First-principles data

Calculations on Cu2RhBa [R-3m] with DFT-PBEsol (remark: without LO-TO splitting) yield a highest phonon wavenumber at q = 0 (without LO–TO splitting) of 233 cm-1. Calculations on InBaP [P4/nmm] with DFT-PBEsol (remark: without LO-TO splitting) yield a highest phonon wavenumber at q = 0 (without LO–TO splitting) of 307 cm-1. Calculations on Mg2Y3 [P4/mmm] with PET-MAD-S 1.6 (machine-learned potential) (remark: without LO-TO splitting) yield a highest phonon wavenumber at q = 0 (without LO–TO splitting) of 227 cm-1. With MACE-MPA-0 (machine-learned potential), we obtain for GaNiRuMg [F-43m] (remark: without LO-TO splitting) a highest phonon wavenumber at q = 0 (without LO–TO splitting) of 305 cm-1. With PET-MAD-S 1.6 (machine-learned potential), we obtain for ZrIrAs [P-62m] (remark: without LO-TO splitting) a highest phonon wavenumber at q = 0 (without LO–TO splitting) of 241 cm-1. With DFT-PBEsol, we obtain for WNb8 [I4/mmm] (remark: without LO-TO splitting) a highest phonon wavenumber at q = 0 (without LO–TO splitting) of 205 cm-1. Calculations on Ni2AuAgSn4 [C2/m] with DFT-PBEsol (remark: without LO-TO splitting) yield a highest phonon wavenumber at q = 0 (without LO–TO splitting) of 222 cm-1. With DFT-PBEsol, we obtain for Al4CuNi2Pt [P4mm] (remark: without LO-TO splitting) a highest phonon wavenumber at q = 0 (without LO–TO splitting) of 371 cm-1. With DFT-PBEsol, we obtain for ordered ZnS0.4Se0.2Te0.4 [Cm] (remark: without LO-TO splitting) a highest phonon wavenumber at q = 0 (without LO–TO splitting) of 308 cm-1. With DFT-PBEsol, we obtain for Sc2InSe [R-3m] (remark: without LO-TO splitting) a highest phonon wavenumber at q = 0 (without LO–TO splitting) of 278 cm-1. Calculations on Sc2CF2 [P-3m1] with vdW-DF3-opt1 (remark: without LO-TO splitting) yield a highest phonon wavenumber at q = 0 (without LO–TO splitting) of 656 cm-1. Calculations on InZnZr2 [P4/mmm] with DFT-PBEsol (remark: without LO-TO splitting) yield a highest phonon wavenumber at q = 0 (without LO–TO splitting) of 204 cm-1.